Computed values

compound	system	functional	remark	average phonon-defect scattering rate at 0.5 THz [ns⁻¹]	average phonon-defect scattering rate at 1 THz [ns⁻¹]	average phonon-defect scattering rate at 1.5 THz [ns⁻¹]	average phonon-defect scattering rate at 2 THz [ns⁻¹]	average phonon-defect scattering rate at 3 THz [ns⁻¹]
gallium(III) antimonide (GaSb)	point defect Sn<sub>Ga</sub>, charge +1, no free-carrier scattering, 1e20 defects/cm³	HSE06 (partly with r2SCAN force constants) + T-matrix and Boltzmann transport	the same calculation in r2SCAN missed its lab check on dopants that give free carriers; the defect's scattering is probably a little low	0.013	0.36	9.8	21	2.1